Computed values

1. grain boundary diffusion of La along the Σ5 (210)[001] symmetric tilt grain boundary in fcc Rh: DFT-PBEsol (remark: the same calculation in r2SCAN missed its lab check; may depend on the cell's width) change in diffusion activation energy from bulk to boundary (direction of lowest activation energy) 0.40 eV, activation energy in the easiest direction minus the bulk value, plus the segregation energy -2.92 eV
2. Σ5 (210)[001] STGB self-diffusion in fcc Au: DFT-r2SCAN (remark: this method missed its lab check; may depend on the cell's width) change in diffusion activation energy from bulk to boundary (direction of lowest activation energy) -0.41 eV